Calculated properties

Y3Sc2AlN6 [#156], P3m1 site ordering, fraction of unlike pairs = 14%
functional: PET-MAD-S 1.6 (machine-learned potential)
energy relative to the P3m1 order with 29% unlike pairs: 8.760 meV/atom